Calculated properties

When PoSbBr (space group P3m1, #156) is calculated with HSE06+D3(BJ), the formation energy is -0.4 eV/atom.

We ran r2SCAN on Na2AlScTe4 (space group P2/m, #10) and found that its formation energy is -1.1 eV/atom.

We ran r2SCAN on BaMg3O4 (space group Cmmm, #65) and found that its formation energy is -2.5 eV/atom.

We ran PET-MAD-S 1.6 (machine-learned potential) on NaGaTe2 (space group Cccm, #66) and found that its formation energy is -0.7 eV/atom.

When La3NbO7 (space group Pnma, #62) is calculated with MACE-MPA-0 (machine-learned potential), the formation energy is -3.5 eV/atom.

We ran PBEsol on Sc3RuCoAl3Ga (space group Pm) (Pm order with 67% unlike pairs) and found that its formation energy is -0.6 eV/atom.

When ZrNbGe (space group P4/nmm) is calculated with MS2 (remark: doubtful: it includes the strain energy of another functional's geometry), the formation energy is -0.8 eV/atom.

When BaZnInGa2 (space group Imm2, #44) is calculated with LDA, the formation energy is -0.4 eV/atom.